Computed values

Cu(P(CH3)3) adsorbed on Al/Cu-terminated η2-CuAl(001) (axes b < c < a)
functional: rev-vdW-DF2
Bader charge on the adsorbate (net): -0.43 e
work function change upon adsorption at one adsorbate per 1.23 nm²: -0.87 eV
highest unscaled harmonic adsorbate frequency ω_max: 3040 cm-1

pristine Si(001)(2×1), gain peak (mostly the symmetric Ge-H stretch of GeH2 bonded to two Ge) in the infrared difference spectrum (after less before, reacting groups only, field normal to the surface, 20 cm-1 line width) of the step Ge2H6(g) → Ge2H5* + H* (at the two atoms of one dimer (bare Si and bare Ge)), A_cell = 2.4 nm²
functional: r2SCAN+rVV10
remark: the product may have lower forms
harmonic frequency: 2106 cm-1

0.25 ML O(fcc)/Ir(111)-(2×2), Si atom (bonded to 3 H and Cl) of intact adsorbed SiH3Cl, surface concentration Γ = 0.98 nm⁻²
functional: r2SCAN on r2SCAN+rVV10 geometries
remark: at best metastable, as a reacted form is lower
Bader effective charge of silicon in the ground state: 2.64 e
Bader charge on core-ionised Si, counting the hole's positive charge: 1.64 e
core-hole-induced increase in the adsorbate's Bader electron count (overestimates CT): 0.53

reaction Ru(CH3)Cp(CO)2* → RuCp(CO)2* + CH3* on Ru(0001) precovered with 10.1 O per nm², lateral cell area: 1.59 nm²
functional: RPBE//rev-vdW-DF2
remark: it binds differently on the clean surface; the top lies below the separated reactants or products
ΔEa,app (covered − clean), with gas-phase reference states: 1.42 eV

monoclinic HfO2 (space group P21/c), Sc on Hf's site next to interstitial Cu, net spin 1 μB at charge +1 and 0 μB at charge 0
functional: r2SCAN meta-GGA
remark: the host also self-traps holes; such barriers missed their lab check, and real ones can be far lower
Marcus activation energy for hole capture by the defect in charge state 0: 0.09 eV

an extra Rh atom in amorphous GeO2, charge +1, Fermi level at mid-gap, mean over cells' lowest sites
functional: r2SCAN+rVV10 on r2SCAN geometries
remark: not checked against measurements; a learned potential made the glass
solution energy with bulk rhodium as the reference state: 1.70 eV
solution energy relative to a free rhodium atom: -4.09 eV

amorphous-phase Ga2O3, reaction Ga-O + NH3 → Ga-NH2 + H-O of one molecule with one Ga-O bond, averaged over 3 representative bonds
functional: r2SCAN+rVV10
remark: barely checked against measurements; a learned potential made the glass; probably about 0.2 eV too low, to judge by coupled cluster on molecules; the search is unsure in glasses with a metal; at some sites the attacked bond doesn't fully break; a higher saddle may lie on the way; at some sites it includes a lasting rearrangement of the glass
saddle-point energy (isolated molecule + pristine glass taken as zero): 2.16 eV

amorphous ternary oxide containing indium and zinc in a mole ratio of 1 to 5, O atom (bonded to 1 In and 3 Zn at 1.91 to 2.16 Å), no defects, quench #6
functional: r2SCAN meta-GGA
remark: such values missed their lab check; a learned potential made the glass
nuclear quadrupole coupling constant C_Q of ¹⁷O: -0.74 MHz
EFG tensor asymmetry: 0.59

periclase (MgO), H–Ga defect pair (H_i–Ga_Mg), charge +1, spin 1/2, about C4v symmetry, nucleus: Ga with 1 H at 1.70 Å and 5 O at 1.85 to 2.12 Å, part of the defect, 1.7 Å from the atom with the most spin
functional: PBEsol on HSE06 geometries
remark: this charge is never the stable one; the isotropic part lacks core polarization
Fermi contact term for ⁶⁹Ga: 3968 MHz
anisotropic part (A∥ − a_iso)/2 of the ⁶⁹Ga hyperfine interaction: 54.7 MHz

OH-terminated α-Al2O3(0001) with 15.3 bridging OH nm⁻², band of the bend of OH bonded to two Al (the 3rd highest in wavenumber of 4 such; 4 modes per cell) at the reacting site after the step O-H* + MoCl5 → O-MoCl4* + HCl, A_cell = 1.4 nm²
functional: rev-vdW-DF2
remark: such values missed their lab check in r2SCAN+rVV10; the product may have lower forms
intensity-weighted band center in the harmonic approximation: 869 cm-1

α-cristobalite SiO2(101) bearing 4.9 single silanols per nm² plus 2.5 added HF per nm², one impact of a neutral 50 eV Ar atom, at the instant of maximum force on the projectile, normal incidence onto a 0 K slab, aimed 0.1 Å from the highest Si, flight line 0.65 Å from F (0.4 Å above the top) and 0.10 Å from Si (1.1 Å below the top)
functional: PBEsol on r2SCAN geometries
remark: not checked against measurements; one trajectory, not a mean
E_pot relative to the resting slab plus the isolated projectile: 14.37 eV

monoclinic (P21/c) HfO2 with Ba on 3.12% of the cation sites and Mo on 3.12% of the cation sites, stress-free, one quasi-random Hf30BaMoO64 cell
functional: r2SCAN+rVV10
average effective coordination number of O: 3.3
mean O bond length: 2.121 angstrom

reaction AlH(N(CH3)2)* → AlH* + N(CH3)2* on Al/Cu-terminated θ-CuAl2(101)
functional: r2SCAN+rVV10//rev-vdW-DF2
remark: the same calculation in rev-vdW-DF2 missed its lab check
energy barrier for the surface reaction from the adsorbed initial state: 0.90 eV

amorphous ternary oxide containing indium and zinc in a mole ratio of 1 to 2, O atom (neighbours Zn at 1.97 Å (which has 4 O), Zn at 1.99 Å (5 O), Zn at 2.11 Å (4 O), In at 2.15 Å (6 O)), pristine, quenched model 5, 1 eV broadening, energies calibrated against the measured ZnO peak
functional: LAK with a full core hole on r2SCAN geometries
remark: such values missed their lab check; a learned potential made the glass
photon energy at which the O K-edge absorption cross section first reaches 0.25 Mb: 531.87 eV
intensity-weighted mean energy of the O K-edge absorption (528–548 eV): 538.40 eV
O K-edge XAS peak position (1st of 2 peaks): 534.6 eV
absorption peak position E_peak at the O K edge (peak 2 of 2): 537.0 eV

amorphous ternary oxide containing gallium and zinc in a mole ratio of 1 to 2, O atom (bonded to 1 Ga and 3 Zn; 3.72 Å from the defect) at an O vacancy holding one H (charge -1; as H on metal; the missing O was bonded to 1 Ga and 3 Zn; nearest metals Zn at 1.7 Å, Ga at 1.9 Å, Zn at 1.9 Å, Zn at 2.0 Å and Zn at 3.5 Å)
functional: r2SCAN meta-GGA
remark: such values missed their lab check; a learned potential made the glass; it may ionize in a larger cell; metals trap two of the electrons, and in HSE06 such forms are almost never as stable as charge +1
nuclear quadrupole coupling constant C_Q of ¹⁷O: -2.86 MHz
EFG tensor asymmetry: 0.76

Mg-Si co-doped h-BN-like AlN (16.7% Mg, 16.7% Si of cation sites), constrained to be planar, Al32Mg8Si8N48 SQS supercell, one configuration, coherent with wurtzite (0001) at +3% biaxial strain
functional: r2SCAN+rVV10
average volume per cation: 19.02 Å3
axial ratio c/a: 1.328
mean in-plane stress (tensile positive): -13.2 GPa